DFT results

Q: What does PBEsol on rescaled r²SCAN geometries give for a free-standing 0.6 nm diameter [110] nanowire of Mo (Im-3m) (8 atoms per repeat) (remark: functionals differ widely on its moments)?
A: The Fermi-level DOS per atom is 2.66 states/(eV atom).

Q: What does r²SCAN+rVV10 give for the reaction Y(NMe2)3* → Y vacancy + Y(NMe2)3(g) at a top Y atom (originally bonded to 8 F) on (010) YF3 surface (surface unit cell of 1.66 nm²) (remark: not checked against measurements; a state may be metastable)?
A: The energy cost of releasing the etch product from the surface into the gas phase is 4.57 eV.

Task: estimate the HSE06 ΔSCF on r²SCAN+rVV10 geometries result for an N atom (bonded to 2 C and Zr, and to Si of the surface) of intact adsorbed Zr(NMe2)4 on amorphous Si3N4 with 4.3 NH2 and 4.3 NH per nm² (coverage 0.86 per nm²) (remark: not checked against measurements; one small patch, and a learned potential made the glass; the surface is metastable, as it has a lower form; partly dissociated, with a bond stretched by over 18%; a bond of the surface opens).
Answer: nitrogen 1s binding energy minus that of nitrogen bonded to 2 carbon atoms and one zirconium atom in gaseous Zr(NMe2)4 0.68 eV

Q: What does HSE06 give for (Ca, Si)-codoped w-Al0.75Sc0.25N with Ca on 2.08% and Si on 2.08% of cation sites (cell and ions relaxed to zero stress, single Al34Sc12SiCaN48 SQS cell) (remark: not checked against measurements)?
A: The cell length a is 3.228 Å and the c is 5.018 Å.